DFT results

We ran ωB97X-D3(BJ) on the RC for the gas-phase protolysis Ti(CH₃CH(CH₃)O)4 + HCOOH → Ti(CH₃CH(CH₃)O)3(HCOO) + CH₃CH(CH₃)OH (singlet) and found that its Ti–O distance (bond broken in the reaction) is 1.92 Å, its Mayer bond order (MBO) of the Ti–O bond cleaved during the reaction is 0.63, its H–O distance (bond broken in the reaction) is 1.06 Å, its Mayer bond order (MBO) of the H–O bond cleaved during the reaction is 0.77, its Ti–O distance (bond formed in the reaction) is 2.29 Å and its MBO(Ti–O) for the bond formed during the reaction is 0.30.
We ran B3LYP-D4/C-PCM on the first transition state in the aqueous cleavage of the Ti-O bond of Ti(OH)F2-OTi(OH)3 (a cluster model of TiO2) by HF with H3O⁺ (3 further explicit waters, etchant at 1 mol/L, its parts already together, a path on which the metal first binds the new group; at this point: Ti-F forms and H transfer) and found that its r(Ti–O_leaving) is 1.825 Å, its imag. freq. (abs. value) is 39 cm-1, its Ti-F distance (forming bond) is 3.226 Å and its angle θ between the incipient bond and the bond to the leaving group (LG) is 75 degrees.
When the third transition state in the aqueous cleavage of the Ti-O bond of Ti(OH)3-OSi(OH)3 (a cluster model of a silicate of Ti) by H3PO4 (3 further explicit waters, etchant at 1 mol/L, a path on which the metal first binds the new group; at this point: H transfer) is calculated with B3LYP-D4/C-PCM, the r(Ti–O_leaving) is 2.019 Å and the imag. freq. (abs. value) is 665 cm-1.